{"compound": "second transition state in the aqueous cleavage of the Hf-O bond of Hf(OH)3-OY(OH)2(H2O) (a cluster model of doped or mixed HfO2) by HF2⁻", "system": "3 further explicit waters, etchant at 1 mol/L, a path on which the metal first binds the new group; at this point: H transfer", "method": "ωB97M-V/SMD//B3LYP-D4", "WBI of the Hf–O bond to the leaving group": 0.39, "intrinsic atomic orbital (IAO) charge on the Hf center [e]": 1.71, "partial charge on the leaving oxygen from intrinsic atomic orbital analysis [e]": -0.77}
{"compound": "TS3 (Hf(OH)₂F-OHf(OH)₃ + H₃PO₄, Hf–O cleavage path, HfO₂ cluster model, aq.)", "system": "3 further explicit waters, etchant at 1 mol/L, a path on which the metal first binds the new group; at this point: Hf-O breaks", "method": "ωB97M-V/SMD//B3LYP-D4", "WBI of the Hf–O bond to the leaving group": 0.07, "intrinsic atomic orbital (IAO) charge on the Hf center [e]": 1.83, "partial charge on the leaving oxygen from intrinsic atomic orbital analysis [e]": -0.70}
{"compound": "the third transition state in the aqueous cleavage of the Hf-O bond of Hf(OH)3-OHf(OH)3 (a cluster model of HfO2) by two HF", "system": "3 further explicit waters, etchant at 1 mol/L, its parts already together, a path on which the metal first binds the new group; at this point: 2 H transfers", "method": "ωB97M-V/SMD//B3LYP-D4", "WBI of the Hf–O bond to the leaving group": 0.34, "intrinsic atomic orbital (IAO) charge on the Hf center [e]": 1.81, "partial charge on the leaving oxygen from intrinsic atomic orbital analysis [e]": -0.76}
{"compound": "the transition state in the aqueous cleavage of the Hf-O bond of Hf(OH)2F-OHf(OH)3 (a cluster model of HfO2) by water", "system": "3 further explicit waters, in pure water, hydrolysis; at this point: Hf-O breaks", "method": "ωB97M-V/SMD//B3LYP-D4", "WBI of the Hf–O bond to the leaving group": 0.08, "intrinsic atomic orbital (IAO) charge on the Hf center [e]": 1.80, "partial charge on the leaving oxygen from intrinsic atomic orbital analysis [e]": -0.85}